First-principles data

At the r²SCAN level, delafossite AgInO2 in R-3m (+2% uniaxial strain along [11-20], other dimensions held) shows a lowest zone-centre optic mode frequency (negative when imaginary) of 82.61 cm⁻¹.
At the N12 level, In3Al2P2Sb3 in No. 160 (uniaxial strain ∥ [1-100]: +3%) shows a lowest zone-centre optic mode frequency (negative when imaginary) of 27.43 cm⁻¹.
At the GGA-PBEsol level, AgCd2AlTe4 in No. 121 (biaxially strained by +1.5% in the (001) plane) shows a lowest zone-centre optic mode frequency (negative when imaginary) of 33.28 cm⁻¹.
According to MACE-MPA-0 (machine-learned potential), IrCu2Al in I4/mmm has a lowest zone-centre optic mode frequency (negative when imaginary) of 114.4 cm⁻¹.
At the HISS level, HfMo in No. 227 shows a lowest zone-centre optic mode frequency (negative when imaginary) of 112.0 cm⁻¹.
At the HSE12s level, BaSc2Zn2 in No. 65 shows a lowest zone-centre optic mode frequency (negative when imaginary) of -45.56 cm⁻¹.
According to rVV10, Hg2BrI in P42cm has a lowest zone-centre optic mode frequency (negative when imaginary) of -61.47 cm⁻¹.
According to r²SCAN, YFe2Ga2C in No. 123 has a lowest zone-centre optic mode frequency (negative when imaginary) of 133.9 cm⁻¹.
According to r²SCAN+D3(BJ), Li3PS4 in No. 121 has a lowest zone-centre optic mode frequency (negative when imaginary) of 102.3 cm⁻¹, a ⟨ε∞⟩ of 3.984, a directionally averaged long-wavelength refractive index of 1.996 and a refractive index difference ne − no of 0.044.
At the GGA-PBEsol level, AgMn2GaSe4 in No. 121 (lattice parameters set to AgCd2GaSe4 values) shows a lowest zone-centre optic mode frequency (negative when imaginary) of 47.29 cm⁻¹.
At the GGA-PBEsol level, γ-Mg2SiO4 (biaxially strained by +1% in the (110) plane) shows a lowest zone-centre optic mode frequency (negative when imaginary) of 190.8 cm⁻¹, a ⟨ε∞⟩ of 3.123 and a directionally averaged long-wavelength refractive index of 1.767. Experiment gives unstrained Mg2SiO4 (forsterite) a refractive index of 1.67 (at 589 nm, single value for birefringent crystal).
According to PET-OMat-S (machine-learned potential), CrAuTe4 in No. 10 (remark: not the ground state) has a lowest zone-centre optic mode frequency (negative when imaginary) of 48.23 cm⁻¹.